| formula | system | functional | remark | result |
|---|---|---|---|---|
| tetragonal (P42/nmc) Hf0.5Zr0.5O2 with La on 9.38% of the cation sites and V on 9.38% of the cation sites | stress-free, one quasi-random Hf13Zr13La3V3O64 cell | r2SCAN+rVV10 | the tetragonal cell is distorted, and is tetragonal only on average | average Z*_Born(La) 4.33 e; average Z*_Born(Hf) 5.35 e; average Z*_Born(Zr) 5.42 e; average Z*_Born(V) 4.92 e; average Z*_Born(O) -2.62 e |
| P21/c HfO2 with La on 12.5% of the cation sublattice and compensating vacancies on 3.12% of the O sublattice, the dopants filling neighbouring cation planes in sequence, perpendicular to the a axis of the polar phase | Hf28La4O62 cell at its equilibrium lattice parameters | r2SCAN+rVV10 | - | average Z*_Born(La) 4.21 e; average Z*_Born(Hf) 5.10 e; average Z*_Born(O) -2.58 e |
| monoclinic HfO2 (P21/c) with compensating vacancies on 1.56% of the O sites and 6.25 cat.% La successively filling adjacent cation planes perpendicular to the b axis of the polar phase | Hf30La2O63 cell at its equilibrium lattice parameters | r2SCAN+rVV10 | - | average Z*_Born(La) 4.28 e; average Z*_Born(Hf) 5.12 e; average Z*_Born(O) -2.57 e |
| polar orthorhombic (Pca21) Hf0.5Zr0.5O2 with La on 3.12% of the cation sites and P on 3.12% of the cation sites | fully relaxed, single Hf15Zr15LaPO64 SQS | r2SCAN+rVV10 | - | average Z*_Born(La) 4.32 e; average Z*_Born(Hf) 5.24 e; average Z*_Born(Zr) 5.32 e; average Z*_Born(P) 4.11 e; average Z*_Born(O) -2.61 e |